{"compound": "VNb2HfO8", "space_group": "Cmmm, No. 65", "system": "uniaxial [001] strain of -0.8%", "method": "r²SCAN", "spin polarisation near the Fermi level [%]": 81.24, "largest spin moment on one atom [μB]": 1.845}
{"compound": "SnVSe4", "system": "nanosheet, -2% uniaxial strain along the shortest lattice vector", "method": "GGA-PBE", "remark": "doubtful", "spin polarisation near the Fermi level [%]": 6.41, "largest spin moment on one atom [μB]": 0.184}
{"compound": "hexagonal InFeO3", "space_group": "P63/mmc", "method": "GGA-PBE", "spin polarisation near the Fermi level [%]": 33.37, "largest spin moment on one atom [μB]": 3.750}
{"compound": "Ti2ZrNbO8", "space_group": "Pmm2, No. 25", "method": "RPBE", "remark": "doubtful: the run may have ended in a false, metastable or unconverged electronic or spin state", "spin polarisation near the Fermi level [%]": 38.18, "largest spin moment on one atom [μB]": 0.278}
{"compound": "PdNi2", "space_group": "P-3m1", "system": "+1% uniaxial strain along [0001]", "method": "GGA-PBEsol", "remark": "doubtful", "spin polarisation near the Fermi level [%]": -76.55}
{"compound": "CuBa2TeO6", "space_group": "I4/mmm, No. 139", "method": "GGA-PBEsol", "remark": "doubtful", "spin polarisation near the Fermi level [%]": -32.88}
{"compound": "CaIrO3", "space_group": "Cmcm", "system": "at 4 GPa", "method": "r²SCAN", "spin polarisation near the Fermi level [%]": -75.38}
{"compound": "Fe8Ta3Sc", "space_group": "P3m1, No. 156", "system": "FM state", "method": "GGA-PBE", "spin polarisation near the Fermi level [%]": -9.23}
{"compound": "ZrVN2", "space_group": "P4/mmm", "method": "WC", "remark": "doubtful", "spin polarisation near the Fermi level [%]": 35.68, "largest spin moment on one atom [μB]": 0.783}
{"compound": "PtFeSb", "space_group": "P-62m, No. 189", "method": "GGA-PBE", "spin polarisation near the Fermi level [%]": -59.91, "largest spin moment on one atom [μB]": 2.715}
{"compound": "Ti2RuBa3O9", "space_group": "P4/mmm, No. 123", "method": "revPBE", "spin polarisation near the Fermi level [%]": 5.06}
{"compound": "CaCu5-type Ni5La", "method": "GGA-PBEsol", "spin polarisation near the Fermi level [%]": -21.31, "largest spin moment on one atom [μB]": 0.306}
{"compound": "CoMnTl2Br6", "space_group": "P-3m1, No. 164", "system": "biaxially strained by +0.75% in the (0001) plane", "method": "GGA-PBE", "remark": "doubtful", "spin polarisation near the Fermi level [%]": -63.61}
{"compound": "TiVCSn", "space_group": "P3m1", "system": "on the lattice of GeVCSn", "method": "GGA-PBEsol", "remark": "doubtful", "spin polarisation near the Fermi level [%]": -7.44, "largest spin moment on one atom [μB]": 1.055}
{"compound": "NbVTe4", "system": "nanosheet", "method": "DFT-LDA", "spin polarisation near the Fermi level [%]": -3.52, "largest spin moment on one atom [μB]": 0.742}
{"compound": "Ti2ReMoS8", "space_group": "P3m1", "method": "GGA-PBE", "remark": "doubtful", "spin polarisation near the Fermi level [%]": 14.09}
{"compound": "Zn2Ti", "space_group": "P63/mmc, No. 194", "method": "GGA-PBE", "spin polarisation near the Fermi level [%]": -12.44}
{"compound": "Co2InSb", "space_group": "P21", "method": "GGA-PBE", "spin polarisation near the Fermi level [%]": -48.19, "largest spin moment on one atom [μB]": 0.831}
{"compound": "VTiO4", "space_group": "Cmmm, No. 65", "system": "biaxially strained by +3% in the (001) plane", "method": "DFT-LDA", "spin polarisation near the Fermi level [%]": 90.61, "largest spin moment on one atom [μB]": 0.886}
{"compound": "LiMg6MnO8", "space_group": "P4/mmm", "method": "rev-vdW-DF2", "remark": "doubtful: the average over energy may be far from the value at the Fermi level itself, and can even change the other way", "spin polarisation near the Fermi level [%]": 36.37}
{"compound": "PrSbTe", "space_group": "P4/nmm", "method": "GGA-PBE", "spin polarisation near the Fermi level [%]": 86.34, "largest spin moment on one atom [μB]": 1.919}
{"compound": "SnAlCe", "space_group": "I41md, No. 109", "system": "under biaxial strain of -2.4% in the (001) plane, other dimensions fixed", "method": "GGA-PBEsol", "spin polarisation near the Fermi level [%]": 80.60, "largest spin moment on one atom [μB]": 0.736, "energy relative to the unstrained cell [meV/atom]": 14.19, "mean in-plane stress, positive in tension [GPa]": -4.072}
{"compound": "VS2", "system": "nanosheet", "method": "GGA-PBE", "spin polarisation near the Fermi level [%]": 0.73, "mean in-plane Young's modulus of the sheet [N/m]": 92.43}
{"compound": "MnNi2Si", "space_group": "Fm-3m", "method": "GGA-PBEsol", "spin polarisation near the Fermi level [%]": -26.89, "largest spin moment on one atom [μB]": 3.206}
{"compound": "Ni3Co3Mn2", "space_group": "P-4m2, No. 115", "method": "GGA-PBE", "remark": "doubtful", "spin polarisation near the Fermi level [%]": 12.93}
{"compound": "Co4B3", "space_group": "C2/c, No. 15", "method": "GGA-PBEsol", "spin polarisation near the Fermi level [%]": -19.27, "largest spin moment on one atom [μB]": 0.246}
{"compound": "W3Cr2N5", "space_group": "P-6m2, No. 187", "method": "GGA-PBE", "remark": "doubtful", "spin polarisation near the Fermi level [%]": 22.76, "largest spin moment on one atom [μB]": 0.687}
{"compound": "AlGaNi6", "space_group": "P4/mmm, No. 123", "system": "at a pressure of 1.5 GPa", "method": "GGA-PBEsol", "spin polarisation near the Fermi level [%]": -39.21, "largest spin moment on one atom [μB]": 0.245}
{"compound": "VCr4N5", "space_group": "R-3m, No. 166", "method": "GGA-PBEsol", "spin polarisation near the Fermi level [%]": 45.06}
{"compound": "Ni3CdO4", "space_group": "Pm-3m, No. 221", "system": "uniaxial [111] strain of +1%", "method": "GGA-PBE", "remark": "doubtful", "spin polarisation near the Fermi level [%]": -60.52, "largest spin moment on one atom [μB]": 1.662}
{"compound": "Sr2RuNbO6", "space_group": "P4/mmm", "method": "GGA-PBE", "remark": "doubtful", "spin polarisation near the Fermi level [%]": -40.83}
{"compound": "CrRb2F6", "space_group": "Fm-3m, No. 225", "system": "biaxially strained by +3% in the (001) plane", "method": "revTPSS", "spin polarisation near the Fermi level [%]": 100, "largest spin moment on one atom [μB]": 1.913, "energy relative to the unstrained cell [meV/atom]": -1.608, "mean in-plane stress, positive in tension [GPa]": 0.465}